Computed values

## PtCoSi4 [R-3m]
rSCAN results
remark: doubtful: it includes the strain energy of another functional's geometry
ΔHf: -0.4 eV atom⁻¹

## VMo3 [Fm-3m]
SG4 results
remark: without LO-TO splitting
ω_max(Γ): 282 1/cm

## trigonal BaSi2 [P-3m1], -2% uniaxial strain along [1-100]
WC results
near-Fermi-level density of states (DOS, window half-width ≈ 0.2 eV): 0.320 states/eV per atom
mean Fermi speed: 5.709 10⁵ m/s
strain energy Es: 2.894 meV/atom
σ (uniaxial, tension positive): -1.727 GPa

## NiAs-type niobium monosulfide, initially NiAs-type
r²SCAN results
ΔHf: -1.1 eV atom⁻¹

## Fe5Ge2 [Ibam], biaxial ε∥ = -2%, (001) plane
SevenNet-0 (machine-learned potential) results
strain energy Es: 4.459 meV/atom
mean biaxial stress (tension positive): -2.785 GPa

## MnNi3 [I4/mmm]
PBEsol+DMFT results
max. long-lived d moment (PM state): 3.431 μ_B
largest instantaneous d-shell magnetic moment: 3.612 μ_B

## MnFePdNi5 [Amm2]
r²SCAN results
ΔHf: -0.2 eV atom⁻¹

## La2TiGeO7 [Cmc21], +3% shear strain between [001] and [100]
GGA-PBEsol results
calculated band gap: 2.5 eV

## CeBiO2Te [P2_1/m]
GGA-PBEsol results
net magnetization: 0.2 Bohr magnetons per atom

## SnHgS2 [P3m1]
r²SCAN results
ΔHf: -0.3 eV atom⁻¹

## Y2Ni3ZnGe4 [P-4m2], at 8 GPa
HSE results
calculated band gap: 0.0 eV

## C7H5As [Pc]
DD-PBE0 results
calculated band gap: 4.5 eV